We ran ωB97M(2)//PBE0-D3(BJ) on the gas-phase reaction Ti(NMe2)4 + H2 → TiH(NMe2)3 + HNMe2 (remark: not checked against measurements) and found that its Δ‡H (one step, 298 K, from separated reactants) is 109.1 kJ/mol.
We ran r²SCAN on a Zn atom (bonded to 4 O; 3.92 Å from the defect) at an O vacancy (charge 0; the missing O was bonded to 1 In, 2 Ga and 1 Zn; nearest metals Ga at 1.5 Å, Zn at 1.7 Å, Ga at 2.4 Å, In at 2.5 Å and In at 3.5 Å) in InGaZnO4 quenched into the amorphous state at 270 K ps⁻¹ (remark: not checked against measurements; a learned potential made the glass; with the core hole its sign may differ) and found that its initial-state Zn 1s core-level binding energy shift relative to the Zn average in the defect-free film is 0.09 eV and its initial-state Zn 1s core-level binding energy shift relative to the same atom in the defect-free structure is 0.05 eV.
When the Mo + O dissociation channel of the isolated MoO molecule is calculated with B2GP-PLYP-D3(BJ)//ωB97X-D3(BJ) (remark: not checked against measurements), the bond cleavage energy at 0 K is 5.45 eV.
When the gas-phase dissociative ionization e⁻ + BBrI2 → BBrI + I⁺ + 2 e⁻ is calculated with r2SCAN-D4//ωB97X-D3(BJ) (remark: not checked against measurements), the thermochemical threshold at 0 K is 13.61 eV.
We ran ωB97X-D3(BJ) on the reaction of SiH4 with HI to form SiH3I and H2 in the gas phase and found that its new Si–I bond length in the first product is 2.42 Å, its MBO(Si–I) for the new bond in the first product is 1.14, its Hirshfeld partial charge on the Si atom of the first product is 0.28 e, its second-product H–H separation for the newly formed bond is 0.76 Å and its H–H Mayer bond order (newly formed bond, second product) is 1.00.
When the band of the bend of SiH bonded to Ge and two Si (2 modes per cell) at the reacting site after the step Cl* + H* → HCl(g) (at two bonded surface atoms (Ge-Cl and Ge-H)) on Si(110) covered with hydrogen except at the reacting site (1.3 nm² cell) is calculated with GGA-PBEsol (remark: not checked against measurements; the product may have lower forms), the IIR per cell (E ⊥ surface) is 1.0 km/mol.
When an anatase cell of 8 TiO2 units in which scandium replaces 2 of the titanium atoms and chlorine replaces 2 of the oxygen atoms (lowest arrangement found, stress-free) is calculated with HSE06 on r2SCAN+rVV10 geometries (remark: the same calculation in r2SCAN+rVV10 missed its lab check; these methods wrongly put other TiO2 phases below rutile), the energy relative to rutile is -70.8 meV per formula unit.
We ran RPBE on r2SCAN geometries on vacancy-assisted lithium migration in orthorhombic NiSi in Pnma, orthorhombic (on Si's site, paired with a vacancy of Si, axes b < a < c, rich limits set by the pure elements or spontaneous vacancies, ignoring other compounds) (remark: the same calculation in r2SCAN missed its lab check; diffusion in real samples may be far faster) and found that its diffusion activation energy at the equilibrium vacancy concentration under Ni-rich conditions is 1.78 eV and its diffusion activation energy at the equilibrium vacancy concentration under Si-rich conditions is 2.71 eV.
When diffusion of the Al vacancy in bulk NiAl is calculated with r2SCAN+rVV10 (remark: the same calculation in r2SCAN missed its lab check), the E_mig is 2.06 eV.
When the dissociation of Mo(NH3)(CO)2* into Mo(NH3)(CO)* and CO* on Mo/N-terminated β-Mo2N(001) is calculated with RPBE//rev-vdW-DF2 (remark: this method puts whole depositions too far uphill; the surface itself rearranges), the reaction energy with each species adsorbed separately is 0.51 eV.
We ran rev-vdW-DF2 on the reaction NH3* + O* → NH2* + OH* on N/Ti-terminated TiN(100) (remark: this method missed its lab check; a lower minimum lies just before the saddle; no saddle was found on the path; the top lies below the separated reactants or products) and found that its proposed-path barrier height with the reactants adsorbed far apart as the zero of energy is 0.06 eV.
We ran harmonic transition-state theory on r2SCAN+rVV10//rev-vdW-DF2 on the elementary step SiCl2F2* + * → SiCl2F* + F* on Mo3Si(110) with Si termination (remark: the same calculation in rev-vdW-DF2 missed its lab check on barriers; DFT didn't follow the whole path) and found that its log10 k_fwd (s⁻¹) at 200 °C is 8.4, its log10 k_fwd (s⁻¹) at 300 °C is 9.0, its log10 k_fwd (s⁻¹) at 400 °C is 9.4, its log₁₀(k_−1/s⁻¹), reverse step, per site with θ = 1 for each reacting adsorbate, T = 300 °C is 3.9 and its log10 of the reaction probability per incident gas molecule at 300 °C is -4.0.